Task: estimate the PBEsol on r2SCAN+rVV10 geometries result for a short-circuited TiN(111)/Al0.67Sc0.33N(0001)/TiN(111) capacitor with a wurtzite film and Ti-terminated electrodes (8 cation planes thick, ordered alloy with zigzag chains of the rarer cation, rock-salt TiN strained to fit the film, abrupt single-domain model, polarized from bottom to top, with one N vacancy in the layer of cation plane 6 from the bottom, one per 55 Å², neutral cell) (remark: not checked against measurements; the electrode is strained by up to 5.6%).
Answer: vacancy formation energy (relative to N2 at 0 K, uncorrected) 4.15 eV

Task: estimate the PBEsol on r2SCAN+rVV10 geometries result for a shorted capacitor of wurtzite AlN (0001) between W(110) electrodes (8 cation planes thick, bcc W strained to fit the film, abrupt single-domain model, polarized from bottom to top, with one N vacancy in the layer of cation plane 7 from the bottom, one per 42 Å², neutral cell) (remark: not checked against measurements).
Answer: vacancy formation energy (relative to N2 at 0 K, uncorrected) 4.61 eV

Task: estimate the r2SCAN+rVV10 result for the Al(111)/wz-Al0.67Sc0.33N(0001)/Al(111) heterostructure under short-circuit conditions (8 cation planes thick, ordered alloy with zigzag chains of the rarer cation, fcc Al strained to fit the film, abrupt single-domain model, polarized from bottom to top, with one N vacancy in the outermost layer at the top interface, one per 55 Å², neutral cell) (remark: not checked against measurements; an electrode reconstructed).
Answer: vacancy formation energy (relative to N2 at 0 K, uncorrected) 4.00 eV, number of electrons that the defect gives the bottom electrode's own atoms (Bader) 0.04 and number of electrons that the defect gives the top electrode's own atoms (Bader) -0.06

Q: What does r2SCAN+rVV10 give for a shorted capacitor of polar (Pca21) Hf0.5Zr0.5O2 (111) between Rh(111) electrodes (6 cation planes thick, ordered alloy, fcc Rh strained to fit the film, abrupt single-domain model, polarization counted from cubic fluorite, polarized from bottom to top, with one O vacancy just under cation plane 2 from the bottom (by its place in the cubic fluorite), on a site that is threefold in the bulk, one per 45 Å², neutral cell) (remark: not checked against measurements; includes a local reversal of the film's polarization; the defect may be spread over several sites; includes a slide or shear of the stack)?
A: The vacancy formation energy (relative to O2 at 0 K, uncorrected) is 4.70 eV.